Computed values

WNi<sub>8</sub> (I4/mmm, no. 139), (110) slab / RPBE / adsorption energy of O by RPBE: 0.064 eV